Computed values

crystal & symmetry & system & functional & static dielectric constant \\
\hline
YLuAl2O6 & R-3 & on the lattice of YScAl2O6 & GGA-PBEsol & 16.1 \\